## α′-Ga2S3 in Cc
LDA (VWN) results
calculated largest E_g near the Fermi energy: 1.597 eV
calculated energy gap between occupied and unoccupied states: 1.597 eV
experiment: optical gap 3.44 eV (α, monoclinic)

## alpha-KLuW2O8, neutral O monovacancy (VO) (site 4 of 4), simulation box of 24 atoms
AM05 results
calculated largest E_g near the Fermi energy: 2.768 eV
calculated energy gap between occupied and unoccupied states: 0.430 eV

## CsKSiH6 in F-43m
HSE06 hybrid DFT results
calculated largest E_g near the Fermi energy: 3.249 eV
calculated energy gap between occupied and unoccupied states: 3.249 eV

## Ga7As2Sb5 in I-4m2, Sb-site Sn (SnSb) (site 3 of 3), 1/10 substitution
HSE06 hybrid DFT results
energy of substitution: 1.0 eV

## AgCd2GaS4 in Pmn21, Bi substituting for S (site 3 of 3), 1 in 16
DFT (PBEsol) results
net spin magnetization integrated over the cell: 1 μ_B

## Ti2Ta2AlC3 (titanium tantalum aluminum carbide) in P3m1
DFT (PBEsol) results
DOS near E_F (about ±0.4 eV): 0.283 states/eV per atom

## NiCu in P63/mmc, neutral Cu vacancy, 36-atom cell, Cu-rich
SevenNet-l3i5 (machine-learned potential) results
formation energy E_f: 0.9 eV

## Ti2Cr2CN3 in R-3m, (11-20) surface plane, film thickness 7.4 Å
HSE06 hybrid DFT results
DOS near E_F (about ±0.2 eV): 0.149 states/eV per atom
degree of spin polarisation around E_F: -35.31 %
highest spin moment of any atom: 2.339 μ_B

## delafossite CuAlO2 in R-3m, Ta substituting for Cu, 25% Ta
LDA+U results
remark: doubtful: the moment doesn't fit the electron count, so bands are partly filled on this k-mesh
net spin magnetization integrated over the cell: 1.677 μ_B
highest spin moment of any atom: 0.759 μ_B

## La-Pt-Al-Sn compound La2Pt4Al3Sn in P-4m2
HSE06 hybrid DFT results
enthalpy of formation: -1.2 eV/atom

## Ba-La-Zn compound BaLa2Zn3 in P4/mmm
HISS results
DOS near E_F (about ±0.2 eV): 0.599 states/eV per atom

## Hf6InGaN in P3m1
rVV10 results
enthalpy of formation: -0.5 eV/atom

## Ca-Pd-Ga compound Ca2Pd3Ga in R-3m, Ca-site Ta (TaCa), x_Ta = 25%
vdW-DF3-opt1 results
DOS near E_F (about ±0.4 eV): 0.672 states/eV per atom

## LaRu2In2B (lanthanum ruthenium indium boride) in P4/mmm, neutral He interstitial (He_i), 24-atom supercell, referenced to the pure elements
MACE-MPA-0 (machine-learned potential) results
formation energy E_f: 0.4 eV

## Hf2Nb2TiC5 in R-3m
PET-OMAD-S (machine-learned potential) results
enthalpy of formation: -0.9 eV/atom

## Y4HfN5 (yttrium hafnium nitride) in I4/m, (110) surface plane, film thickness 16.0 Å
PET-OMAD-S (machine-learned potential) results
E_surf: 1.7 J/m^2